Calculated properties

Within r2SCAN on r2SCAN+rVV10 geometries, a C atom (in CH3Ga; bonded to 3 H and Ga) of the adsorbed product of the step O-H* + O-GaMe2* → (O)2GaMe* + CH4 (earlier: GaMe3 binds at O-H and loses Me as CH4) on a-SiO2 (4.1 OH/nm²) (adsorption density 0.69 nm⁻²) (remark: one small patch, and a learned potential made the glass; the surface is metastable, as it has a lower form; the product may have lower forms) is found to have a ground-state QTAIM charge of C of -0.40 e, a C Bader charge (core-hole state, incl. hole charge) of -1.21 e and a ΔN_Bader of the adsorbate (core-hole state minus ground state, overestimates charge transfer) of 0.21.
The reaction RuO4 → RuO3* + O* at a full inhibitor layer of 2,2,6,6-tetramethyl-3,5-heptanedione (enol) (bound by Hthd → C11H19O2* + ½ H2; 1.9 per nm²) on pristine Ru(0001) (in-plane cell area 1.57 nm², pressure of the gas 10 Pa) was studied in transition-state theory on r2SCAN+rVV10 (remark: not checked against measurements; from a constrained structure, not a true saddle; the adsorbed precursor is ionized, so this holds only at about one per cell; the inhibitors move aside, over an unknown barrier; the top may be a constrained point on the way into the layer; with estimated vibrations), where its Arrhenius activation energy of the surface reaction starting from the adsorbed state at 250 °C equals 0.14 eV, its log10(ν / s⁻¹) of the reaction out of the adsorbed state at 250 °C equals 12.1 and its log10 of the rate constant from the adsorbed state in s⁻¹ at 250 °C equals 10.7.
Within transition-state theory on r2SCAN+rVV10, the reaction O-H* + Ru(tmm)(CO)3 → O-Ru(CO)3(tmm·H)* (Ru(tmm)(CO)3 = tricarbonyl(trimethylenemethane)ruthenium) at a full inhibitor layer of (dimethylamino)trimethylsilane (bound by SiMe3(NMe2) + H* → SiC3H9* + C2H7N; 3.4 per nm²), less one molecule per cell, on a-InGaZnO4 (6.9 OH/nm²) (in-plane cell area 1.16 nm², pressure of the gas 10 Pa) (remark: not checked against measurements; from a constrained structure, not a true saddle; one patch of a glass that a learned potential made; the slab has a lower form; the true top may be higher; with estimated vibrations) is found to have a log10(ν / s⁻¹) of the reaction out of the adsorbed state at 250 °C of 12.9 and a log10 of the rate constant from the adsorbed state in s⁻¹ at 250 °C of -4.8.
Within RPBE//rev-vdW-DF2, V3B2 (space group P4/mbm) (remark: not checked against measurements) is found to have a formation enthalpy at 298 K including harmonic vibrational contributions of -0.725 eV per atom.
O_i in an amorphous-SiO2 stack bounded by Ru(0001) electrodes, with 1.1 more O atoms per nm² (at interface 1, 1.2 Å away from the last atomic plane of the electrode, 10.5×10¹³ cm⁻²) was studied in DFT-HSE06 (remark: one site in one model; only metastable here; run without spin; only its sign was checked against measurements), where its shift in electron barrier height (positive if the EWF increases) equals 0.15 eV.
An F atom (bonded to Ta of the surface; F-surface Ta 1.88 Å) of reacted hexafluorobutadiene (split into C4F2 (on N and Ta) and 4 × F (on Ta)) on clean, distorted cubic TaN(100) surface (adsorption density 0.65 nm⁻²) was studied in r2SCAN ΔSCF on r2SCAN+rVV10 geometries (remark: its lab check passed, but had no case like this; the thin slab distorts; the surface is metastable, as it has a lower form; the slab is probably too thin, so it may be 0.4 eV off; other products may be lower), where its F 1s core-electron binding energy (CEBE) from EF on a scale anchored to one measured line equals 684.65 eV.
the gas-phase dissociative ionization e⁻ + Ta(NMe2)3 → Ta(NMe2)2 + NMe2⁺ + 2 e⁻ was studied in B2GP-PLYP-D3(BJ)//ωB97X-D3(BJ) (remark: not checked against measurements; a ground state's spin is unsure; the ion is taken intact, though it has a lower isomer), where its 0 K thermochemical threshold energy equals 12.67 eV.
Within harmonic transition-state theory on r2SCAN+rVV10//rev-vdW-DF2, the reaction Mo((CH3)3CN)2(N(CH3)2)2(NH)* → Mo((CH3)3CN)2(N(CH3)2)2* + NH* on Mo/N-terminated β-Mo2N(001) (remark: the same calculation in rev-vdW-DF2 missed its lab check on barriers) is found to have a log10(k1/s⁻¹), forward step, T = 200 °C of 5.7, a log10(k1/s⁻¹), forward step, T = 300 °C of 7.1, a log10(k1/s⁻¹), forward step, T = 400 °C of 8.0 and a log10 of the reverse rate coefficient in s⁻¹ per surface site at 300 °C, for unit coverages of the reacting species of -4.6.
W replacing In, plus added H, near the interface of an amorphous Al2O3 layer on amorphous In3GaZn2O8 (z = 2.5 Å into amorphous In3GaZn2O8, with z = 0 at interface 1) was studied in HISS (remark: one site in one model; one charge is only metastable; the glass itself may hold the carrier; includes a wider rearrangement of the stack; its depth differs with its charge; the same calculation in HSE06 missed its lab check), where its ε(+4/+3) − E_VBM, a-In3GaZn2O8 equals 3.91 eV and its ε(+4/+2) − E_VBM, a-In3GaZn2O8 equals 3.26 eV.
Within rev-vdW-DF2//r2SCAN+rVV10, the reaction RuO4 → RuO3* + O* at a full inhibitor layer of methanethiol (bound by MeSH → CH3S* + ½ H2; 6.1 per nm²) on pristine Cu(111) (1.48 nm² supercell) (remark: not checked against measurements) is found to have a TS energy relative to separated reactants of -0.50 eV, an inhibitor-induced shift in transition-state energy (inhibited minus uninhibited surface, each at its best site) of 1.30 eV and a ΔE, separated reactants → adsorbed products of -1.19 eV.
a single W adatom on W(110) with Pd in a quarter of its top layer was studied in RPBE (remark: not checked against measurements; the added element's arrangement is assumed), where its surface migration energy by the hopping mechanism, easiest direction equals 1.501 eV and its surface exchange barrier equals 0.840 eV.
Within PBEsol ΔSCF on r2SCAN+rVV10 geometries, a C atom (bonded to 3 H and Al) of intact adsorbed AlMe2Cl on bare Rh(111) surface (adsorption density 1.01 nm⁻²) (remark: not checked against measurements; partly dissociated, with a bond stretched by over 18%; at best metastable, as a reacted form is lower) is found to have a C 1s binding energy plus the adsorbate-free surface's work function, minus the 1s binding energy of C bonded to 3 H and Al in gaseous AlMe2Cl of -1.67 eV.
Within ωB97M-V/SMD//B3LYP-D4 with 12 explicit outer waters plus a DLPNO-CCSD(T) correction found without them, [As(OH)3](aq) + H3PO4(aq) = [As(H2PO4)(OH)2](aq) + H2O (ligand, in any protonation state: phosphate) (remark: not checked against measurements, and ωB97M-V/SMD's mean absolute error on binding constants is 1.8 log units; a structure keeps a stray imaginary mode) is found to have a logarithm of the equilibrium constant (log_10 K) at 25 °C of -2.4.
the dissociation of adsorbed CH3 into adsorbed CH2 and H on Ir(111) with 7.8 preadsorbed CH3 per nm² (surface cell area 1.03 nm²) was studied in RPBE//rev-vdW-DF2, where its activation barrier relative to the adsorbed reactant equals 0.38 eV and its transition-state destabilisation relative to the clean surface, both energies referenced to the gas (positive = less stable) equals 1.46 eV.
Within ωB97M-V//r2SCAN+rVV10, Si(nPr)(OMe)3 adsorbed on Si(100)-(2×1), with one H on each dimer atom (coverage 0.42 per nm², intact) (remark: not checked against measurements) is found to have an adsorption energy (negative if bound) of -0.59 eV.
the Ca + Ge system (two neutral atoms in free space) (Φ = V/VC, with VC the bare-nucleus Coulomb repulsion, lowest electronic state found) was studied in scalar-relativistic r2SCAN (remark: not checked against measurements), where its φ(r = 0.5 Å) equals 0.0639, its φ(r = 0.6 Å) equals 0.0416, its φ(r = 0.7 Å) equals 0.0288, its φ(r = 0.8 Å) equals 0.0210, its φ(r = 0.9 Å) equals 0.0156 and its φ(r = 1 Å) equals 0.0114.
the N + Cd system (two neutral atoms in free space) (lowest electronic state found, positive when Cd carries the partial positive charge) was studied in scalar-relativistic r2SCAN, where its electric dipole moment μ(r = 0.15 Å) equals -0.57 D, its electric dipole moment μ(r = 0.2 Å) equals -0.39 D, its electric dipole moment μ(r = 0.25 Å) equals -0.24 D, its electric dipole moment μ(r = 0.3 Å) equals 2.10 D, its electric dipole moment μ(r = 0.35 Å) equals 1.66 D and its electric dipole moment μ(r = 0.4 Å) equals 0.98 D.
Within r2SCAN-D4//rev-vdW-DF2, solid Mg(tmeda)(hfac)2 (C2/c phase, molecular solid, 2 formula units in each primitive cell) (remark: the same calculation in rev-vdW-DF2 missed its lab check on differences between like compounds) is found to have a static sublimation energy without vibrational contributions of 115.0 kJ/mol, a ΔH_subl at 298 K (est., static energy less 2RT) of 110.1 kJ/mol and a D4 term of the sublimation energy excluding zero-point and thermal effects of 69.6 kJ/mol.
a lone silver adatom on Ag(100) was studied in transition-state theory on RPBE with r2SCAN+rVV10's prefactor (remark: the same calculation in r2SCAN+rVV10 missed its lab check on barriers), where its hopping rate per path in the easiest direction at 25 °C equals 470000 s⁻¹, its hopping rate per path in the easiest direction at 100 °C equals 1.1e+07 s⁻¹, its hopping rate per path in the easiest direction at 250 °C equals 3.7e+08 s⁻¹ and its hopping rate per path in the easiest direction at 400 °C equals 2.6e+09 s⁻¹.
Within DFT-r2SCAN, an O atom (bonded to 2 In and 1 Ga; 3.68 Å from the defect) at interstitial H (charge -1; as a hydroxyl; nearest metals In at 2.6 Å, In at 2.6 Å, In at 2.6 Å, In at 2.8 Å and In at 3.1 Å) in non-crystalline In-Ga oxide of metal composition In:Ga = 3:1 (remark: not checked against measurements; a learned potential made the glass; it may ionize in a larger cell; metals trap two of the electrons, and in HSE06 such forms are almost never as stable as charge +1; includes a lasting rearrangement of the glass; without the cell's charged background, about 0.2 eV higher per unit of positive charge; with the core hole its sign may differ) is found to have an O 1s binding energy shift without final-state effects, relative to the O average in the defect-free film of -0.42 eV and an initial-state O 1s core-level binding energy shift relative to the same atom in the defect-free structure of -0.16 eV.
gaseous VO(OiPr)⁻ (anion of: isopropoxooxovanadium) was studied in ωB97M-V//ωB97X-D3(BJ), where its ground-state 2S + 1 value equals 4.
Within DFT-HSE06, near-interfacial H_i defect in an a-HfO2/a-In2O3 stack (amorphous HfO2 layer, 5.4 Å away from interface 2, bonded to 1 oxygen when the charge is +1 and to 2 hafnium when it is -1) (remark: one site in one model; a metastable level; this method missed its lab check) is found to have an ε(0/-1) − E_VBM, a-In2O3 of 1.31 eV, a trap depth below the conduction band of amorphous In2O3, 0/-1 transition of 0.73 eV, an ε(0/-1) − E_VBM, a-HfO2 of 1.34 eV and a trap depth below the conduction band of amorphous HfO2, 0/-1 transition of 4.21 eV.
Within RPBE + Boltzmann transport with electron-phonon scattering, LaNi (space group No. 63) (setting with a shortest and b longest) (remark: the same calculation in r2SCAN missed its lab check) is found to have a ρa(295 K), phonon-limited of 31.2 μΩ·cm, a b-axis phonon-limited resistivity at 295 K of 61.6 μΩ·cm, a phonon-limited electrical resistivity along c at 295 K of 24.5 μΩ·cm, a phonon-limited electrical resistivity at 295 K from the direction-averaged conductivity of 33.7 μΩ·cm and an electron mean free path λ at 295 K, from the ρλ product and the phonon-limited resistivity of 3.61 nm.
the intermediate in the aqueous cleavage of the Si-O bond of Si(C3H7)(OH)2-OSiH3 (a cluster model of a low-k film or a silane's monolayer) by water (helped by H3PO4) (3 further explicit waters, etchant at 1 mol/L, associative path; at this point: adduct) was studied in ωB97M-V/SMD//B3LYP-D4, where its Wiberg bond index of the Si–O bond to the leaving group equals 0.60, its IAO net charge q(Si) of the central atom equals 1.78 e and its IAO charge on the leaving O equals -1.03 e.
the Σ27 (115)[1-10] symmetric tilt grain boundary in fluorite NiSi2 was studied in DFT-r2SCAN (remark: not checked against measurements), where its grain-boundary energy γGB equals 0.723 J/m² and its ΔV/A equals 0.12 Å.
An O atom (neighbours Ga at 1.85 Å (which has 3 O), In at 2.14 Å (5 O), In at 2.19 Å (6 O); 3.09 Å from the defect) at an O vacancy (charge +1; the missing O was bonded to 3 Ga; nearest metals Ga at 1.6 Å, Ga at 1.8 Å, Ga at 2.4 Å, Ga at 3.6 Å and Ga at 3.7 Å) in amorphous indium gallium zinc oxide with an atomic ratio of In:Ga:Zn = 1:4:1 was studied in DFT-r2SCAN (remark: not checked against measurements; a learned potential made the glass; this form is never the stable one in HSE06), where its contact hyperfine parameter for O-17 equals -44.1 MHz, its principal ¹⁷O hyperfine coupling constant of smallest magnitude equals -32.1 MHz, its intermediate-magnitude principal value of the ¹⁷O hyperfine tensor equals -32.7 MHz and its ¹⁷O hyperfine principal value (largest in magnitude) equals -67.3 MHz.
on-surface decomposition Co(CH3NC(CH3)NCH2)* → Co* + CH3NC(CH3)NCH2* over Co/Si-terminated CoSi(100) was studied in RPBE//rev-vdW-DF2, where its activation barrier relative to the adsorbed reactant equals 0.73 eV.
a free-standing (101) film of 8 cation layers cut from polar orthorhombic (Pca21) ZrO2 (polar axis c, with 2 H2O taken up on each face and 1 × (H⁺ taken off on the positive face and H⁺ added on the negative face) per 37 Å² cell) was studied in r2SCAN+rVV10 (remark: not checked against measurements), where its average bond length of H2O coordinated to 1 cation on the negatively polarized surface equals 2.29 Å and its average Bader charge qB of H2O attached to 1 cation on the negatively polarised face equals 0.02 e.
Within r2SCAN + spin-orbit coupling + Boltzmann transport with a constant mean free path, TaRuSi (space group No. 46) (r2SCAN-relaxed structure, c < a < b) (remark: the same calculation in r2SCAN missed its lab check; so anisotropic that a polycrystal's value can lie far from the mean) is found to have a weak-field ordinary Hall coefficient at 295 K with the magnetic field along the a axis of -7.65 ×10⁻¹⁰ m³/C, a normal Hall coefficient at 295 K (low field along b, negative for n-type conduction) of -5.20 ×10⁻¹⁰ m³/C, an initial slope dρ_H/dB of the ordinary Hall resistivity at 295 K for B ∥ c (negative if electron-like) of -3.26 ×10⁻¹⁰ m³/C and a direction-averaged ordinary low-field Hall coefficient RH at 295 K (negative for electrons) of -5.37 ×10⁻¹⁰ m³/C.
An O atom (neighbours Zn at 1.91 Å (which has 4 O), Zn at 1.92 Å (3 O), In at 2.07 Å (5 O); 2.58 Å from the defect) at interstitial H (charge 0; as H on metal; nearest metals Zn at 1.7 Å, Zn at 1.8 Å, Ga at 2.9 Å, In at 3.0 Å and Zn at 3.1 Å) in amorphous indium gallium zinc oxide with an atomic ratio of In:Ga:Zn = 5:1:6 was studied in HSE06 on r2SCAN geometries (remark: a learned potential made the glass; the structure isn't a minimum in HSE06; this form is never the stable one in HSE06), where its contact hyperfine parameter for O-17 equals -15.4 MHz, its principal ¹⁷O hyperfine coupling constant of smallest magnitude equals 8.1 MHz, its intermediate-magnitude principal value of the ¹⁷O hyperfine tensor equals 8.2 MHz and its ¹⁷O hyperfine principal value (largest in magnitude) equals -62.6 MHz.
The point defect Sb(B) in zinc-blende boron monoarsenide was studied in DD-RSH-CAM, where its E(2+/+) - E_VBM equals 0.93 eV, its E_CBM - E(2+/+) equals 0.87 eV, its E(+/0) - E_VBM equals 1.37 eV and its E_CBM - E(+/0) equals 0.42 eV.
interstitial O in amorphous In-Ga oxide (In:Ga = 1:1) (at a site where it rests at charge 0 as a peroxide ion, with O bonded to Ga at 1.95 Å, and O bonded to Ga at 1.92 Å, Ga at 1.96 Å, Fermi level at the conduction band minimum, against ½O2) was studied in HISS (remark: a learned potential made the glass; not checked against measurements, and a related check on crystals missed; one site in one model), where its E_f (q = 0) equals 0.91 eV and its E_f (q = -2) equals -1.75 eV.